β-Ga2O3 (C2/m), strontium dopant on a gallium site (Sr_Ga), charge 0, spin 1/2, on the Ga site with 6 O at a mean 2.00 Å, about C1 symmetry, nucleus: O with 3 Ga at 1.86 to 2.05 Å, 2.38 Å from the atom with the most spin / HSE06 (remark: a lower, rearranged state exists) / ¹⁷O hyperfine coupling (Axx + Ayy + Azz)/3 -66.4 MHz / ¹⁷O dipolar hyperfine coupling T (A∥ = a_iso + 2T) -49.4 MHz / CQ(¹⁷O) 3.00 MHz / nuclear quadrupole coupling asymmetry η 0.80 / spin density integrated over the atom's Voronoi cell 0.299 electrons / s-orbital spin population in the atom's PAW sphere 0.010 electrons
HfO2 (Pca21), nitrogen–fluorine defect pair (N_O–F_O), charge -1, spin 1/2, on the O site with 3 Hf at a mean 2.10 Å and the O site with 4 Hf at a mean 2.18 Å, about C1 symmetry, nucleus: O with 3 Hf at 2.03 to 2.15 Å, 2.15 Å from the atom with the most spin / DD-PBE0 on HSE06 geometries (remark: this charge is never the stable one; the electron may be partly the host's own) / ¹⁷O hyperfine coupling (Axx + Ayy + Azz)/3 -14.9 MHz / ¹⁷O dipolar hyperfine coupling T (A∥ = a_iso + 2T) -5.37 MHz / CQ(¹⁷O) 2.11 MHz / spin density integrated over the atom's Voronoi cell 0.072 electrons
α-Al2O3 (R-3c), yttrium–carbon defect pair (Y_Al–C_O), charge +3, spin 1/2, about C1 symmetry, nucleus: O with 1 C at 1.41 Å, 2 Al at 1.91 to 2.11 Å and 1 Y at 2.39 Å, 1.41 Å from the atom with the most spin / r2SCAN on HSE06 geometries (remark: in a test radical the isotropic part was over 25% off the all-electron value) / ¹⁷O hyperfine coupling (Axx + Ayy + Azz)/3 -14.9 MHz / ¹⁷O dipolar hyperfine coupling T (A∥ = a_iso + 2T) -12.1 MHz
cubic Y2O3, vacancy–silicon defect pair (V_O–Si_Y), charge 0, spin 1/2, on the Y site with 6 O at a mean 2.28 Å, about C1 symmetry, nucleus: O with 1 Si at 1.69 Å and 3 Y at 2.42 to 2.47 Å, 1.69 Å from the atom with the most spin / PBEsol on HSE06 geometries (remark: this charge is never the stable one) / ¹⁷O hyperfine coupling (Axx + Ayy + Azz)/3 -0.93 MHz / ¹⁷O dipolar hyperfine coupling T (A∥ = a_iso + 2T) -6.68 MHz / CQ(¹⁷O) -2.37 MHz / spin density integrated over the atom's Voronoi cell 0.046 electrons
monoclinic ZrO2 (P21/c), Ca on Zr's site next to a vacancy of O, charge +1, spin 1/2, on the O site with 3 Zr at a mean 2.09 Å, about C1 symmetry, nucleus: O with 2 Zr at 2.15 to 2.25 Å and 1 Ca at 2.27 Å, with the most spin / HSE06 (remark: this charge is never the stable one) / ¹⁷O hyperfine coupling (Axx + Ayy + Azz)/3 -45.0 MHz / ¹⁷O dipolar hyperfine coupling T (A∥ = a_iso + 2T) -123 MHz / CQ(¹⁷O) -14.7 MHz / nuclear quadrupole coupling asymmetry η 0.05 / spin density integrated over the atom's Voronoi cell 0.836 electrons / s-orbital spin population in the atom's PAW sphere 0.012 electrons
rutile (TiO2), magnesium–fluorine defect pair (Mg_Ti–F_O), charge 0, spin 1/2, about C1 symmetry, nucleus: O with 3 Ti at 1.93 to 2.00 Å, 2.71 Å from the atom with the most spin, mean of 2 alike / r2SCAN on HSE06 geometries (remark: this charge is never the stable one; in a test radical the isotropic part was over 25% off the all-electron value) / ¹⁷O hyperfine coupling (Axx + Ayy + Azz)/3 -4.97 MHz / ¹⁷O dipolar hyperfine coupling T (A∥ = a_iso + 2T) -5.17 MHz
MgO, hydrogen–nitrogen defect pair (H_i–N_O), charge -1, spin 1/2, about Cs symmetry, nucleus: O with 1 H at 1.91 Å and 6 Mg at 2.02 to 2.26 Å, 1.91 Å from the atom with the most spin, mean of 2 alike / PBEsol on HSE06 geometries (remark: this charge is never the stable one) / ¹⁷O hyperfine coupling (Axx + Ayy + Azz)/3 -86.9 MHz / ¹⁷O dipolar hyperfine coupling T (A∥ = a_iso + 2T) -19.9 MHz / spin density integrated over the atom's Voronoi cell 0.125 electrons
hafnon (HfSiO4), iron dopant on a hafnium site (Fe_Hf), charge 0, spin 3, about C1 symmetry, nucleus: O with 1 Si at 1.63 Å, 1 Fe at 1.99 Å and 1 Hf at 2.23 Å, 1.99 Å from the atom with the most spin, mean of 2 alike / HSE06 (remark: the ground state is unsure) / ¹⁷O hyperfine coupling (Axx + Ayy + Azz)/3 -12.4 MHz / ¹⁷O dipolar hyperfine coupling T (A∥ = a_iso + 2T) -1.83 MHz / spin density integrated over the atom's Voronoi cell 0.090 electrons / s-orbital spin population in the atom's PAW sphere 0.009 electrons / spin-up minus spin-down p occupation in the atom's PAW sphere 0.071 electrons
HfZrO4 (Pc), Al on Zr's site next to interstitial H, polar orthorhombic phase, Hf and Zr in alternate (001) planes, charge +1, spin 1/2, about C1 symmetry, nucleus: O with 1 Al at 1.97 Å, 2 Hf at 2.16 to 2.27 Å and 1 Zr at 2.39 Å, 2.53 Å from the atom with the most spin / DD-PBE0 on HSE06 geometries (remark: a lower, rearranged state exists) / ¹⁷O hyperfine coupling (Axx + Ayy + Azz)/3 -3.73 MHz / ¹⁷O dipolar hyperfine coupling T (A∥ = a_iso + 2T) -3.90 MHz / CQ(¹⁷O) -1.30 MHz / spin density integrated over the atom's Voronoi cell 0.021 electrons
wurtzite ZnO (P63mc), Ir on Zn's site, charge 0, spin 3/2, about C3v symmetry, nucleus: O with 3 Zn at 1.96 to 1.97 Å and 1 Ir at 2.13 Å, 2.13 Å from the atom with the most spin / HSE06 / ¹⁷O hyperfine coupling (Axx + Ayy + Azz)/3 -17.2 MHz / ¹⁷O dipolar hyperfine coupling T (A∥ = a_iso + 2T) -2.91 MHz / CQ(¹⁷O) -1.55 MHz / nuclear quadrupole coupling asymmetry η 0.00 / spin density integrated over the atom's Voronoi cell 0.139 electrons / s-orbital spin population in the atom's PAW sphere 0.006 electrons
α-quartz SiO2 (P3221), S on O's site next to a vacancy of Si, charge -1, spin 1/2, about C1 symmetry, nucleus: O with 2 Si at 1.61 to 1.80 Å, part of the defect, 2.74 Å from the atom with the most spin / HSE06 (remark: this charge is never the stable one) / ¹⁷O hyperfine coupling (Axx + Ayy + Azz)/3 1.97 MHz / ¹⁷O dipolar hyperfine coupling T (A∥ = a_iso + 2T) -0.69 MHz / CQ(¹⁷O) -6.67 MHz / nuclear quadrupole coupling asymmetry η 0.20 / spin density integrated over the atom's Voronoi cell 0.002 electrons / spin-up minus spin-down p occupation in the atom's PAW sphere 0.001 electrons
tetragonal SrTiO3 (I4/mcm), Os on Ti's site, charge +1, spin 3/2, about C1 symmetry, nucleus: O with 2 Ti at 1.88 to 2.03 Å and 2 Sr at 2.68 to 2.70 Å, 4.27 Å from the atom with the most spin, mean of 2 alike / DD-PBE0 on HSE06 geometries (remark: some of the distortion may be the host's own) / ¹⁷O hyperfine coupling (Axx + Ayy + Azz)/3 -0.31 MHz / ¹⁷O dipolar hyperfine coupling T (A∥ = a_iso + 2T) -0.42 MHz / CQ(¹⁷O) -0.89 MHz / spin density integrated over the atom's Voronoi cell 0.006 electrons
InGaZnO4 (P2/m), Li on Zn's site next to Li on Zn's site, Ga and Zn ordered in rows, charge -1, spin 1/2, about Cs symmetry, nucleus: O with 1 Li at 1.95 Å and 3 In at 2.12 to 2.14 Å, 2.87 Å from the atom with the most spin, mean of 2 alike / HSE06 / ¹⁷O hyperfine coupling (Axx + Ayy + Azz)/3 -4.52 MHz / ¹⁷O dipolar hyperfine coupling T (A∥ = a_iso + 2T) -4.02 MHz / CQ(¹⁷O) 2.83 MHz / nuclear quadrupole coupling asymmetry η 0.12 / spin density integrated over the atom's Voronoi cell 0.021 electrons / s-orbital spin population in the atom's PAW sphere 0.001 electrons
hexagonal GeO2, phosphorus–hafnium defect pair (P_Ge–Hf_Ge), charge 0, spin 1/2, about C1 symmetry, nucleus: O with 2 Ge at 1.73 to 1.77 Å, 1.77 Å from the atom with the most spin / DD-PBE0 on HSE06 geometries (remark: this charge is never the stable one) / ¹⁷O hyperfine coupling (Axx + Ayy + Azz)/3 -107 MHz / ¹⁷O dipolar hyperfine coupling T (A∥ = a_iso + 2T) -12.5 MHz / CQ(¹⁷O) -7.54 MHz / spin density integrated over the atom's Voronoi cell 0.080 electrons